DFT results

r2SCAN meta-GGA predicts that Bi2Pd4Sr (P42/mnm, no. 136) has a ΔH_f of -0.47 eV atom⁻¹.

DFT (PBEsol) predicts that Rh6Mg5Te (Cmmm, no. 65) has a ΔH_f of -0.50 eV atom⁻¹.

DFT (PBEsol) predicts that AlWTi2 (Fm-3m, no. 225) has a ΔH_f of -0.25 eV atom⁻¹.

PET-OMAD-S (machine-learned potential) predicts that InMoHf2 (P4/mmm, no. 123) has a ΔH_f of -0.23 eV atom⁻¹.

r2SCAN meta-GGA gives Ag2CdGeSTe3 (Ama2) a ΔH_f of -0.23 eV atom⁻¹.

optB88-vdW gives Ti4CdMg3N8 (P1, no. 1) (remark: doubtful: it includes the strain energy of another functional's geometry) a ΔH_f of -1.58 eV atom⁻¹.

MS-PBEl gives Sn5Se5S (C2/m, no. 12) (remark: doubtful: it includes the strain energy of another functional's geometry) a ΔH_f of -0.30 eV atom⁻¹.

r2SCAN meta-GGA gives Al2La2Ge (Cmcm, no. 63) a ΔH_f of -0.72 eV atom⁻¹.

DFT (PBEsol) gives GaFeV (I4mm, no. 107) a ΔH_f of -0.25 eV atom⁻¹.

r2SCAN+SOC predicts that ZnTlLiSe2 (C2/m, no. 12) (remark: doubtful: it includes the strain energy of another functional's geometry) has a ΔH_f of -0.85 eV atom⁻¹.

DFT (PBEsol) gives B-Ta2O5 a ΔH_f of -2.86 eV atom⁻¹. When Ta2O5 (phase not stated) is measured, the formation enthalpy is -2100 kJ/mol (298 K).

DFT-LDA gives LiNi2Zr2 (P4/mbm, no. 127) (remark: doubtful: it includes the strain energy of another functional's geometry) a ΔH_f of -0.27 eV atom⁻¹.

HSE06 hybrid DFT predicts that kusachiite (CuBi2O4) (remark: not the ground state; doubtful: it includes the strain energy of another functional's geometry) has a ΔH_f of -1.02 eV atom⁻¹.

PET-OMat-S (machine-learned potential) predicts that Fe2Ir3Zn (P4/mmm) has a ΔH_f of -0.08 eV atom⁻¹.

WC gives HgCu2GeTe4 (Pmn21, no. 31) (remark: doubtful: it includes the strain energy of another functional's geometry) a ΔH_f of 0.02 eV atom⁻¹.

r2SCAN+rVV10 predicts that Sn2Pb3SeTe4 (I4/mmm, no. 139) has a ΔH_f of -0.43 eV atom⁻¹.

r2SCAN meta-GGA gives HfTi3Cr2Si4 (Amm2) a ΔH_f of -0.59 eV atom⁻¹.

DFT (PBEsol) gives Al4PtCo3 (R3, no. 146) a ΔH_f of -0.58 eV atom⁻¹.

rev-vdW-DF2 predicts that TaCo2Te3 (P21/m) has a ΔH_f of -0.23 eV atom⁻¹.

PET-OMat-S (machine-learned potential) gives B2Si2Ge2AsP (P-4, no. 81) a ΔH_f of -0.03 eV atom⁻¹.

DFT (PBEsol) gives Zr2Ta3Si4 (P21/c) a ΔH_f of -0.89 eV atom⁻¹.

WC gives CoSc5 (C2/m, no. 12) (remark: doubtful: it includes the strain energy of another functional's geometry) a ΔH_f of -0.10 eV atom⁻¹.

HSE06 hybrid DFT gives CuZrSi (Pnma, no. 62) (remark: doubtful: it includes the strain energy of another functional's geometry) a ΔH_f of -0.72 eV atom⁻¹.

DFT-LDA predicts that Al3NiTa2 (P63/mmc, no. 194) (remark: doubtful: it includes the strain energy of another functional's geometry) has a ΔH_f of -0.48 eV atom⁻¹.